Simulation summary

DFT-PBEsol gives Cd4 S4 Se3 Te1 Zn4 [#6] (remark: doubtful: it includes the strain energy of another functional's geometry) an alloy formation enthalpy from the Pm parent compounds Cd8S4Se3Te and Zn8S4Se3Te of 12.79 meV per atom.